First-principles data

Calculations on V_Zn^{0} (next to 6 Cu, 2 Pd and 4 Zn) in Zn6Cu5Pd (Cmmm, #65) (supercell of 36 atoms) with PBEsol yield a near-Fermi-level density of states (DOS, window half-width ≈ 0.4 eV) of 0.301 states/eV per atom. Calculations on V_Al^{0} (next to 6 Al, 2 La and 4 Sc) in Al8Sc3La (P3m1, #156) (supercell of 36 atoms) with r2SCAN yield an average outward displacement of the defect's nearest neighbors of -0.005 Å and a maximum atomic displacement in the host lattice of 0.134 Å. With LDA, we obtain for the ScCa2SbO6 (010) surface (P2_1/c, #14) (8.5 Å thick) (remark: doubtful: it includes the strain energy of another functional's geometry) a surface energy per unit area of 1.66 J m-2. With MACE-MPA-0 (machine-learned potential), we obtain for the SnGe4S2Se3 (11-20) surface (R3m, #160) (3.9 Å thick) a surface energy per unit area of 0.10 J m-2. With HSE06, we obtain for Ge_As in Ag3AsSe4 (P-43m, #215) (1 of 4 replaced) (remark: doubtful: it includes the strain energy of another functional's geometry) a substitution energy E_sub of -0.56 eV. With r2SCAN, we obtain for Bi_Mn (8-fold site) in Mn2La3Sb3O14 (R-3m, #166) (1 of 4 replaced) a substitution energy E_sub of 3.34 eV. Calculations on the (11-20) surface of Ti3VC2P2 (P3m1) (4.7 Å film) with HSE06 (remark: doubtful: it includes the strain energy of another functional's geometry) yield a surface energy per unit area of 2.55 J m-2. Calculations on V_Y^{0} (site 2 of 4) in Y8C4Bi (C2/m, #12) (supercell of 26 atoms) with r2SCAN yield a near-Fermi-level density of states (DOS, window half-width ≈ 0.4 eV) of 0.581 states/eV per atom. With PBEsol, we obtain for V_Ba^{0} in PtBaTe (P6_3/mmc, #194) (24-atom supercell, referenced to the pure elements) (remark: doubtful) an energy of formation of 3.63 eV. With HSE06, we obtain for V_Se^{0} (site 6 of 7) in MoW3SSe7 (Pm, #6) (24-atom supercell, referenced to the pure elements) (remark: doubtful: it includes the strain energy of another functional's geometry) an energy of formation of 3.08 eV. Calculations on Ge substituting for Ga in ScGaAl (P-6m2) (1 in 12) with HISS yield a near-Fermi-level density of states (DOS, window half-width ≈ 0.4 eV) of 0.277 states/eV per atom. Calculations on Al3CuNi4 (P4/mmm, #123) with PET-OMat-S (machine-learned potential) (remark: without LO-TO splitting) yield a highest optical phonon frequency at Γ of 357 cm-1. With rVV10, we obtain for a nanosheet of NpOI (P4/nmm, #129) (number of layers: 1) a formation energy per atom of -2.46 eV atom⁻¹. Calculations on a neutral B vacancy in YbPt2B (P6222) (36-atom cell, from the pure elements) with HSE06 (remark: doubtful: it includes the strain energy of another functional's geometry) yield an energy of formation of 1.78 eV. Calculations on PdNi2Si4 (R-3m) with vdW-DF-cx yield a near-Fermi-level density of states (DOS, window half-width ≈ 0.2 eV) of 0.267 states/eV per atom. With PET-OMAD-S (machine-learned potential), we obtain for ZnSc2 (Pnma, #62) a bulk modulus B0 of 65 GPa.